DFT results

In3CuLa (No. 107), (100) facet, d_slab = 6.8 Å; r2SCAN; average distance from each atom to its closest neighbor: 2.773 Å; film thickness t from the outermost nuclear positions: 5.152 Å; shortest nearest-neighbor distance: 2.549 Å
InIrO4 (No. 109), (110) facet, d_slab = 7.0 Å; r2SCAN; average distance from each atom to its closest neighbor: 1.946 Å; film thickness t from the outermost nuclear positions: 6.699 Å; shortest nearest-neighbor distance: 1.863 Å
AgLa2Si, thin (010)-oriented layer, film thickness ~9 Å, plane indexed on the ordered lattice, Li replacing the outermost Ag atoms; PBEsol; average distance from each atom to its closest neighbor: 2.864 Å; thickness t measured between outermost atomic centres: 6.918 Å; nearest-neighbor distance between a substituted site and the rest of the film: 2.806 Å
Ni2UAs2 (No. 129), (100) facet, d_slab = 8.3 Å; PBEsol; average distance from each atom to its closest neighbor: 2.409 Å; film thickness t from the outermost nuclear positions: 6.952 Å; shortest nearest-neighbor distance: 2.303 Å
Pb2AlTi5 (No. 140), (101) facet, d_slab = 4.6 Å; r2SCAN; average distance from each atom to its closest neighbor: 2.728 Å; film thickness t from the outermost nuclear positions: 3.565 Å; shortest nearest-neighbor distance: 2.596 Å
CuScSrSSe2 (No. 63), (110) facet, d_slab = 3.7 Å; r2SCAN; average distance from each atom to its closest neighbor: 2.411 Å; film thickness t from the outermost nuclear positions: 2.744 Å; shortest nearest-neighbor distance: 2.204 Å
CuO2 (R-3m), sheet, 1 layer; r2SCAN+D3(BJ); average distance from each atom to its closest neighbor: 1.911 Å; thickness t measured between outermost atomic centres: 1.860 Å; unit-cell parameter a: 2.892 Å
InCu2Hf, thin (110)-oriented layer, approx. thickness 9 Å, Au instead of the outermost Cu; PBEsol; average distance from each atom to its closest neighbor: 2.710 Å; thickness t measured between outermost atomic centres: 7.589 Å; nearest-neighbor distance between a substituted site and the rest of the film: 2.742 Å
SrLa2P (R3m), (11-20) surface, 8.1 Å film; r2SCAN; average distance from each atom to its closest neighbor: 3.159 Å; film thickness t from the outermost nuclear positions: 6.423 Å; shortest nearest-neighbor distance: 2.760 Å
Ra2TlTaO6 (Fm-3m), (110) surface, 9.0 Å film; HSE06; average distance from each atom to its closest neighbor: 2.165 Å; film thickness t from the outermost nuclear positions: 8.545 Å; shortest nearest-neighbor distance: 1.824 Å
hcp nickel, (11-20) facet, d_slab = 6.1 Å; PBEsol; average distance from each atom to its closest neighbor: 2.363 Å; film thickness t from the outermost nuclear positions: 4.703 Å; shortest nearest-neighbor distance: 2.352 Å
MoNb2Hf (No. 123), (110) facet, d_slab = 9.1 Å; r2SCAN; average distance from each atom to its closest neighbor: 2.718 Å; film thickness t from the outermost nuclear positions: 6.745 Å; shortest nearest-neighbor distance: 2.628 Å
RuSr3C4 (No. 12), (010) facet, d_slab = 5.6 Å; r2SCAN; average distance from each atom to its closest neighbor: 1.880 Å; film thickness t from the outermost nuclear positions: 3.884 Å; shortest nearest-neighbor distance: 1.262 Å
Hf3BSe3 (No. 11), (010) facet, d_slab = 8.9 Å; r2SCAN; average distance from each atom to its closest neighbor: 2.416 Å; film thickness t from the outermost nuclear positions: 10.87 Å; shortest nearest-neighbor distance: 2.256 Å
InZr2 (No. 194), (11-20) facet, d_slab = 10.0 Å; r2SCAN; average distance from each atom to its closest neighbor: 2.957 Å; film thickness t from the outermost nuclear positions: 7.810 Å; shortest nearest-neighbor distance: 2.899 Å
Hf4C2AsTe (No. 187), (11-20) facet, d_slab = 3.4 Å; r2SCAN; average distance from each atom to its closest neighbor: 2.316 Å; film thickness t from the outermost nuclear positions: 3.836 Å; shortest nearest-neighbor distance: 2.143 Å
Pd3As2 (No. 72), (010) facet, d_slab = 5.1 Å; r2SCAN; average distance from each atom to its closest neighbor: 2.425 Å; film thickness t from the outermost nuclear positions: 2.818 Å; shortest nearest-neighbor distance: 2.408 Å
GaNi2Ca (No. 194), (10-10) facet, d_slab = 10.6 Å; r2SCAN; average distance from each atom to its closest neighbor: 2.463 Å; film thickness t from the outermost nuclear positions: 9.156 Å; shortest nearest-neighbor distance: 2.317 Å
GaCuMn, thin (11-20)-oriented layer, approx. thickness 8 Å, Ag instead of the outermost Cu; PBEsol; average distance from each atom to its closest neighbor: 2.480 Å; thickness t measured between outermost atomic centres: 6.885 Å; nearest-neighbor distance between a substituted site and the rest of the film: 2.550 Å
AgPd2Sc4 (No. 166), (0001) facet, d_slab = 7.4 Å; r2SCAN; average distance from each atom to its closest neighbor: 2.815 Å; film thickness t from the outermost nuclear positions: 5.673 Å; shortest nearest-neighbor distance: 2.798 Å
TiZnBaSe4, thin (100)-oriented layer, film thickness ~12 Å, plane indexed on the ordered lattice, S replacing the outermost Se atoms; PBEsol; average distance from each atom to its closest neighbor: 2.487 Å; thickness t measured between outermost atomic centres: 10.45 Å; nearest-neighbor distance between a substituted site and the rest of the film: 2.253 Å
vanadium(III) nitride (VN) (No. 109), (110) facet, d_slab = 7.5 Å; r2SCAN; average distance from each atom to its closest neighbor: 1.996 Å; film thickness t from the outermost nuclear positions: 6.612 Å; shortest nearest-neighbor distance: 1.931 Å
chalcopyrite zinc tin nitride (No. 122), (110) facet, d_slab = 10.0 Å; HSE06; average distance from each atom to its closest neighbor: 2.005 Å; film thickness t from the outermost nuclear positions: 8.573 Å; shortest nearest-neighbor distance: 1.908 Å
chromium aluminium carbide (Cr2AlC) (No. 166), (11-20) facet, d_slab = 4.2 Å; r2SCAN; average distance from each atom to its closest neighbor: 2.115 Å; film thickness t from the outermost nuclear positions: 2.887 Å; shortest nearest-neighbor distance: 1.928 Å